formula  case  functional  remark  result
amorphous HfO2 with 6.7 OH per nm²  reaction O-H* + HfCl4 → O-HfCl3* + HCl at a full inhibitor layer of aniline (bound by aniline + OH* → C6H6N* + H2O; 4.2 per nm²), 1.19 nm² cell, gas at 10 Pa  transition-state theory on rev-vdW-DF2//r²SCAN+rVV10  not checked against measurements; one patch of a glass that a learned potential made; with estimated vibrations  log10(net TOF / s⁻¹) at 150 °C, without competing reactions -11.7; log10(net TOF / s⁻¹) at 250 °C, without competing reactions -9.9; log10(net TOF / s⁻¹) at 350 °C, without competing reactions -8.6
amorphous SiO₂ with 4.1×10¹⁴ OH/cm²  reaction [C4H9O3P]H* + Hf(NEtMe)4 → [C4H9O3P]Hf(NEtMe)3* + HNEtMe (Hf(NEtMe)4 = tetrakis(ethylmethylamido)hafnium) at a full inhibitor layer of butylphosphonic acid (bound by BuPO3H2 + OH* → PC4H10O3* + H2O; 3.4 per nm²), less one molecule per cell,, surface cell area 1.45 nm², p = 10 Pa  transition-state theory on optB88-vdW//r²SCAN+rVV10  not checked against measurements; a chelated product may be lower; an upper limit; one patch of a glass that a learned potential made; the slab has a lower form; with estimated vibrations  log10(net TOF / s⁻¹) at 150 °C, without competing reactions 4.1; log10(net TOF / s⁻¹) at 250 °C, without competing reactions 4.1; log10(net TOF / s⁻¹) at 350 °C, without competing reactions 4.0
amorphous Si₃N₄ with surface densities of 4.3 NH₂ and 4.3 NH per nm²  reaction [C5H7O2]* + HfCl4 → Cl* + [C5H7O2]HfCl3 at a full inhibitor layer of acetylacetone (enol) (bound by Hacac + NH2* → C5H7O2* + NH3; 3.4 per nm²), surface cell area 1.16 nm², p = 10 Pa  transition-state theory on ωB97M-V//r²SCAN+rVV10  not checked against measurements; its edge-sharing tetrahedra may be unusually reactive; one patch of a glass that a learned potential made; the slab has a lower form; with estimated vibrations  log10(net TOF / s⁻¹) at 150 °C, without competing reactions -23.5; log10(net TOF / s⁻¹) at 250 °C, without competing reactions -17.5; log10(net TOF / s⁻¹) at 350 °C, without competing reactions -14.9
clean Ru(0001) surface  reaction [C4H9S]* + TiCl4 → Cl* + [C4H9S]TiCl3 at a full inhibitor layer of butanethiol (bound by BuSH → C4H9S* + ½ H2; 5.7 per nm²), surface cell area 1.57 nm², p = 10 Pa  transition-state theory on r²SCAN+rVV10  not checked against measurements; from a constrained structure, not a true saddle; the separated products may be too high; the top may be a constrained point on the way into the layer; with estimated vibrations  log10(net TOF / s⁻¹) at 150 °C, without competing reactions -22.7; log10(net TOF / s⁻¹) at 250 °C, without competing reactions -18.4; log10(net TOF / s⁻¹) at 350 °C, without competing reactions -15.5
bare TiN(100)  reaction [C5H7O2]* + MoCl5 → Cl* + [C5H7O2]MoCl4* at a full inhibitor layer of acetylacetone (enol) (bound by Hacac → C5H7O2* + ½ H2; 3.4 per nm²), 1.78 nm² cell, gas at 10 Pa  transition-state theory on rev-vdW-DF2//r²SCAN+rVV10  not checked against measurements; each molecule is taken to wait as the bound ion; from a constrained structure, not a true saddle; other bonds change too; the adsorbed precursor is ionized, so this holds only at about one per cell; the product can fall back, so it assumes a further step that takes 1 s; with estimated vibrations  log10(net TOF / s⁻¹) at 250 °C, without competing reactions -12.4; log10(net TOF / s⁻¹) at 400 °C, without competing reactions -8.9; log10(net TOF / s⁻¹) at 550 °C, without competing reactions -9.6
bare W(110)  reaction ethanedithiol → C2H5S2* + H* (by S-H scission; ethanedithiol = 1,2-ethanedithiol), 1.13 nm² cell, gas at 10 Pa  transition-state theory on rev-vdW-DF2//r²SCAN+rVV10  this method missed its lab check on sticking probabilities; with estimated vibrations  log10(net TOF / s⁻¹) at 150 °C, without competing reactions 4.4; log10(net TOF / s⁻¹) at 250 °C, without competing reactions 4.4; log10(net TOF / s⁻¹) at 350 °C, without competing reactions 4.3; log10(net TOF / s⁻¹) at 450 °C, without competing reactions 4.3
amorphous Al2O3 with 7.2 OH per nm²  reaction C5H9O2* + H* → tBuCOOH at a full inhibitor layer of pivalic acid (bound by tBuCOOH + OH* → C5H9O2* + H2O; 3.6 per nm²), 1.11 nm² cell  transition-state theory on HSE06-D3(BJ)//r²SCAN+rVV10  r2SCAN+rVV10 missed its lab check on layers' densities and losses; one patch of a glass that a learned potential made; the loss may only thin the layer; the slab has a lower form  log10(net TOF / s⁻¹) at 150 °C, without competing reactions 0.4; log10(net TOF / s⁻¹) at 250 °C, without competing reactions 3.9; log10(net TOF / s⁻¹) at 350 °C, without competing reactions 5.9; log10(net TOF / s⁻¹) at 450 °C, without competing reactions 7.1
clean Mo(110) surface  reaction [C6H17N2Si]* + MoCp2H2 → H* + [C6H17N2Si]MoH(C5H5)2* (MoCp2H2 = bis(cyclopentadienyl)dihydridomolybdenum) at a full inhibitor layer of bis(dimethylamino)dimethylsilane (bound by SiMe2(NMe2)2 → SiC6H17N2* + ½ H2; 2.0 per nm²), surface cell area 1.54 nm², p = 10 Pa  transition-state theory on rev-vdW-DF2//r²SCAN+rVV10  not checked against measurements; a structure isn't fully relaxed; from a constrained structure, not a true saddle; other bonds change too; the final products' energy is unknown; with estimated vibrations  log10(net TOF / s⁻¹) at 150 °C, without competing reactions -30.3; log10(net TOF / s⁻¹) at 250 °C, without competing reactions -24.8; log10(net TOF / s⁻¹) at 350 °C, without competing reactions -21.0
p(2×2) asymmetric-dimer structure of clean Si(100)  reaction SiH3Cl → SiH3* + Cl*, surface cell area 1.18 nm², p = 10 Pa  transition-state theory on rev-vdW-DF2//r²SCAN+rVV10  this method missed its lab check on sticking probabilities; a lower path may exist; with estimated vibrations  log10(net TOF / s⁻¹) at 150 °C, without competing reactions 3.0; log10(net TOF / s⁻¹) at 250 °C, without competing reactions 2.6; log10(net TOF / s⁻¹) at 350 °C, without competing reactions 2.3; log10(net TOF / s⁻¹) at 450 °C, without competing reactions 2.1
clean Cu(111) surface  reaction CoCp2 → CoC5H5* + C5H5* (CoCp2 = bis(cyclopentadienyl)cobalt), surface cell area 0.88 nm², p = 10 Pa  transition-state theory on r²SCAN+rVV10  this method missed its lab check on sticking probabilities; a higher saddle may lie on the way; with estimated vibrations  log10(net TOF / s⁻¹) at 150 °C, without competing reactions -5.4; log10(net TOF / s⁻¹) at 250 °C, without competing reactions -4.6; log10(net TOF / s⁻¹) at 350 °C, without competing reactions -4.0; log10(net TOF / s⁻¹) at 450 °C, without competing reactions -3.7